Computed values

orthorhombic B4OSc3 (Imm2, #44)
functional: r2SCAN meta-GGA
density ρ: 3.51 g/cm³
formation energy ΔE_cp relative to the most competing phases: 264 meV/atom
E_coh: 6.21 eV/atom
electronic DOS g(E_F): 0.23 per eV per atom

orthorhombic Ag3CsTe5Y2 (Cmcm, #63)
functional: r2SCAN meta-GGA
density ρ: 6.05 g/cm³
formation energy ΔE_cp relative to the most competing phases: -12 meV/atom
E_coh: 3.69 eV/atom

cubic Ba8Mg3O24RuW4 (Pm-3m, #221)
functional: r²SCAN+U
density ρ: 7.47 g/cm³

monoclinic AlCs2InSe4 (C2/c, #15)
functional: r2SCAN meta-GGA
density ρ: 4.39 g/cm³
formation energy ΔE_cp relative to the most competing phases: 5 meV/atom
E_coh: 3.46 eV/atom

monoclinic Ge2K2NbO10Ta (Pc, #7)
functional: r2SCAN meta-GGA
density ρ: 4.39 g/cm³
formation energy ΔE_cp relative to the most competing phases: 1 meV/atom
E_coh: 5.73 eV/atom

cubic Cd3Li (Pm-3m, #221)
functional: DFT-LDA
density ρ: 7.82 g/cm³
formation energy ΔE_cp relative to the most competing phases: 41 meV/atom
electronic DOS g(E_F): 0.32 per eV per atom

Ti2Co3Sn2 (R3m)
functional: r2SCAN meta-GGA
density ρ: 7.98 g/cm³
formation energy ΔE_cp relative to the most competing phases: 23 meV/atom
E_coh: 4.64 eV/atom
electronic DOS g(E_F): 0.67 per eV per atom

rhombohedral CaSe5Sn4 (R-3m, #166)
functional: r²SCAN+rVV10
density ρ: 5.61 g/cm³
E_coh: 3.75 eV/atom
electronic DOS g(E_F): 0.001 per eV per atom

half-Heusler titanium nickel stannide
functional: r2SCAN meta-GGA
density ρ: 7.27 g/cm³
formation energy ΔE_cp relative to the most competing phases: -144 meV/atom
E_coh: 4.78 eV/atom
experiment: density = 7.14 g/cm³ (AgAsMg type, powder, X-ray density)

tetragonal Bi4Cd2Li3Mg2Na (P-42m, #111)
functional: r²SCAN+rVV10
density ρ: 5.95 g/cm³
formation energy ΔE_cp relative to the most competing phases: 24 meV/atom
E_coh: 2.27 eV/atom

triclinic Al2O12Si4 (P-1, #2)
functional: r²SCAN+rVV10
density ρ: 2.77 g/cm³
formation energy ΔE_cp relative to the most competing phases: 82 meV/atom
E_coh: 6.29 eV/atom

cubic Ca2SbSe7Y6 (Fm-3m, #225)
functional: DFT (PBEsol)
density ρ: 5.53 g/cm³
formation energy ΔE_cp relative to the most competing phases: 12 meV/atom
electronic DOS g(E_F): 0.29 per eV per atom

Tm2Mo2O7 (I41/a)
functional: r²SCAN+U
density ρ: 8.04 g/cm³
formation energy ΔE_cp relative to the most competing phases: -8 meV/atom

monoclinic B3H2N3 (P2_1/m, #11)
functional: r²SCAN+rVV10
density ρ: 1.84 g/cm³
E_coh: 5.73 eV/atom

α-gallium oxide hydroxide, spin-paired calculation
functional: r²SCAN+U
density ρ: 5.20 g/cm³
experiment: GaO(OH) (orthorhombic, Pnma): density = 5.23 g/cm³ (298 K)

hexagonal LaPdSb (P6_3mc, #186)
functional: r2SCAN meta-GGA
density ρ: 7.96 g/cm³
E_coh: 4.79 eV/atom
electronic DOS g(E_F): 0.138 per eV per atom

triclinic As4Li2Na3NbNiSr (P1, #1)
functional: r²SCAN+rVV10
density ρ: 4.16 g/cm³
formation energy ΔE_cp relative to the most competing phases: 35 meV/atom
E_coh: 3.46 eV/atom

orthorhombic Be5SeTe4 (Imm2, #44)
functional: r²SCAN+rVV10
density ρ: 4.95 g/cm³
formation energy ΔE_cp relative to the most competing phases: 20 meV/atom
E_coh: 3.75 eV/atom

tetragonal O5TaV (P4/n, #85)
functional: r²SCAN+U
density ρ: 5.70 g/cm³
formation energy ΔE_cp relative to the most competing phases: 25 meV/atom

hexagonal BCaPt2 (P6_222, #180)
functional: r²SCAN+rVV10
density ρ: 11.39 g/cm³
formation energy ΔE_cp relative to the most competing phases: -3 meV/atom
E_coh: 6.04 eV/atom
electronic DOS g(E_F): 0.41 per eV per atom

monoclinic O3TiV (C2/m, #12)
functional: r²SCAN+U
density ρ: 4.47 g/cm³
formation energy ΔE_cp relative to the most competing phases: 40 meV/atom

trigonal CuPtTe2 (P-3m1, #164)
functional: r2SCAN meta-GGA
density ρ: 10.08 g/cm³
E_coh: 3.66 eV/atom
electronic DOS g(E_F): 0.446 per eV per atom

rhombohedral Mg12N3Sc2 (R-3m, #166)
functional: DFT (PBEsol)
density ρ: 2.24 g/cm³
formation energy ΔE_cp relative to the most competing phases: 25 meV/atom
electronic DOS g(E_F): 0.28 per eV per atom

trigonal Ca2S3Sb2Te2 (P-3m1, #164)
functional: r²SCAN+rVV10
density ρ: 4.61 g/cm³
formation energy ΔE_cp relative to the most competing phases: 36 meV/atom
E_coh: 3.87 eV/atom

monoclinic BaF7FeMn (P2_1/c, #14)
functional: r²SCAN+U
density ρ: 4.58 g/cm³
formation energy ΔE_cp relative to the most competing phases: -8 meV/atom

monoclinic AgCd2InS4 (Cm, #8)
functional: r²SCAN+rVV10
density ρ: 4.85 g/cm³
formation energy ΔE_cp relative to the most competing phases: 27 meV/atom
E_coh: 3.24 eV/atom

monoclinic strontium metaborate (P2_1/c, #14)
functional: r2SCAN meta-GGA
density ρ: 4.08 g/cm³
formation energy ΔE_cp relative to the most competing phases: -13 meV/atom
E_coh: 6.57 eV/atom

trigonal Be2Se3Zn (P3m1, #156)
functional: r²SCAN+rVV10
density ρ: 4.71 g/cm³
formation energy ΔE_cp relative to the most competing phases: 37 meV/atom
E_coh: 3.79 eV/atom

orthorhombic F3O3Sb2 (Amm2, #38)
functional: r²SCAN+rVV10
density ρ: 4.11 g/cm³
formation energy ΔE_cp relative to the most competing phases: 229 meV/atom
E_coh: 3.85 eV/atom
electronic DOS g(E_F): 0.13 per eV per atom

tetragonal HfN2Ta (P4/mmm, #123)
functional: r2SCAN meta-GGA
density ρ: 14.52 g/cm³
formation energy ΔE_cp relative to the most competing phases: 221 meV/atom
E_coh: 7.39 eV/atom
electronic DOS g(E_F): 0.38 per eV per atom

orthorhombic Fe3O5 (Ima2, #46)
functional: r2SCAN meta-GGA
density ρ: 4.19 g/cm³
formation energy ΔE_cp relative to the most competing phases: 136 meV/atom
E_coh: 4.98 eV/atom
electronic DOS g(E_F): 0.15 per eV per atom

rhombohedral Fe6Li3Na9O32P8 (R3, #146)
functional: r²SCAN+U
density ρ: 2.93 g/cm³
formation energy ΔE_cp relative to the most competing phases: 51 meV/atom